Simulation summary

* NiCuSrF6 (100) surface in C2, monoclinic, 5.4 Å thick: PBEsol maximum local spin moment 1.641 μ_B
* Al3NiCoIr in Amm2, orthorhombic: r2SCAN N(E) within ~0.2 eV of E_F 0.253 states/eV per atom, spin polarization ratio near the Fermi energy 39.29 %, maximum local spin moment 1.088 μ_B
* zinc aluminum selenide (ZnAl2Se4) in Fd-3m, cubic: PBEsol formation enthalpy -0.81 eV/atom
* AlIrLa in Pnma, orthorhombic, neutral vacancy on the Ir sublattice (V_Ir), 24-atom supercell, referenced to the pure elements: rev-vdW-DF2 (remark: doubtful: it includes the strain energy of another functional's geometry) defect formation energy 2.00 eV